At the HSE06@PBE level, an ultrathin sheet of ordered In0.5Ga0.5S0.5Se0.5 (+1.5% biaxial strain in its plane) shows an EA of 3.46 eV.
At the PBEsol level, Mo4WAl in C2/m (+2% biaxial strain in the (001) plane, other dimensions held) shows a calculated bandgap energy of 0.00 eV.
According to HSE06, MnFeCo20Pt2 in Amm2 (remark: doubtful: it includes the strain energy of another functional's geometry) has a ΔH_f of -0.02 eV per atom.
At the HSE06 level, ordered Mg0.25Zn0.25Hg0.5Te in I-42m shows a calculated direct band gap of 1.142 eV.
According to LDA, CaK2Se2 in P-3m1 (+1.6% biaxial strain in the (10-10) plane) has a total energy per atom referenced to zero strain of 1.907 meV per atom and an average in-plane stress (tensile positive) of 0.640 GPa.
At the r2SCAN level, Mn2RuSn in F-43m (spins up-up-down-down) shows a total magnetic moment per atom of 0.00 μ_B/atom.
At the PET-OMat-S (machine-learned potential) level, Eu3Zn6Al3SiGe2 in C2 shows a Hill-averaged shear modulus G_H of 42.66 GPa, a Young's modulus (Voigt–Reuss–Hill average) of 104.1 GPa, a ν_H of 0.220, a longitudinal sound velocity v_l (polycrystalline) of 4.362 km/s, a transverse wave speed c_T in a polycrystalline solid of 2.613 km/s and a θ_D from the mean sound velocity of 319.6 K.
According to HSE06, SrCuGe in P6_3/mmc has a ΔH_f of -0.41 eV per atom.